r2SCAN meta-GGA predicts that an In atom (bonded to 4 O at 2.03 to 2.08 Å) in low-density a-InGaZnO4 model with ρ = 5.24 g·cm⁻³ (defect-free, quenched sample 8) (remark: such values missed their lab check, which had only other elements; a learned potential made the glass) has a ¹¹⁵In C_Q of 260 MHz and a η (EFG) of 0.73.